| crystal | symmetry | case | functional | remark | bulk modulus [GPa] |
|---|---|---|---|---|---|
| Ag₆Co | No. 148 | - | MACE-MPA-0 (machine-learned potential) | - | 90 |
| SbAsTe₃ | No. 11 | - | PET-OMat-S (machine-learned potential) | - | 20 |
| CaTiCl₆ | No. 148 | - | DFT-HSE06 | - | 17 |
| BaMnAs | No. 129 | at a pressure of 4.5 GPa | DFT-HSE06 | doubtful: it relaxed to a cell whose proportions differ from the given one's by over 8% | 45 |
| RhCo₆Pt | No. 123 | - | MACE-MPA-0 (machine-learned potential) | - | 204 |
| Mo₂CrTaN₄ | No. 164 | keeping the Mo₂CrRuN₄ lattice | DFT-PBEsol | - | 415 |
| Ti2CrIr2NiIn2 | P-4m2 | - | DFT-PBEsol | - | 190 |
| BaSr₄Y₄ | No. 139 | - | DFT-PBEsol | - | 21 |